Calculated properties

solid Mn(C7H11)(CO)3 (C7H11 has SMILES C=C(C)[CH-]C(=C)C), P21/m phase, molecular solid, 2 formula units in each primitive cell
functional: rev-vdW-DF2
remark: this method missed its lab check on differences between like compounds; probably too high, as the crystal has no thermal expansion or disorder
S_gas − S_solid at 298 K and 1 bar: 204 J/(mol K)

solid Fe2(C2H4OSe2)(CO)6 (C2H4OSe2 has SMILES [Se-]COC[Se-]), molecular crystal, space group P21, 2 formula units per primitive cell, an ordered model of a disordered crystal
functional: rev-vdW-DF2
remark: this method missed its lab check on differences between like compounds; probably too high, as the crystal has no thermal expansion or disorder
S_gas − S_solid at 298 K and 1 bar: 233 J/(mol K)

solid B3N9Cl6 (SMILES N#[N+]N1[B-](Cl)(Cl)N([N+]#N)[B-](Cl)(Cl)N([N+]#N)[B-]1(Cl)Cl), P21/c phase, molecular solid, 4 formula units in each primitive cell
functional: rev-vdW-DF2
remark: this method missed its lab check on differences between like compounds; probably too high, as the crystal has no thermal expansion or disorder; a very soft mode may overstate the entropy and pressure
S_gas − S_solid at 298 K and 1 bar: 240 J/(mol K)

crystalline Ti(tBuC5H4)2Cl2, molecular crystal structure, sp. gr. P212121, primitive cell containing 4 f.u.
functional: rev-vdW-DF2
remark: this method missed its lab check on differences between like compounds; probably too high, as the crystal has no thermal expansion or disorder
S_gas − S_solid at 298 K and 1 bar: 220 J/(mol K)

solid Ni(C9H21Si2)2 (C9H21Si2 has SMILES C[Si](C)(C)C=C[CH-][Si](C)(C)C), molecular crystal, space group P-1
functional: rev-vdW-DF2
remark: this method missed its lab check on differences between like compounds; probably too high, as the crystal has no thermal expansion or disorder
S_gas − S_solid at 298 K and 1 bar: 235 J/(mol K)

solid Sr(C14H23)2(thf) (C14H23 has SMILES CC(C)c1cc(C(C)C)c(C(C)C)[cH-]1), C2/c phase, molecular solid, 2 formula units in each primitive cell
functional: rev-vdW-DF2
remark: this method missed its lab check on differences between like compounds; probably too high, as the crystal has no thermal expansion or disorder
S_gas − S_solid at 298 K and 1 bar: 286 J/(mol K)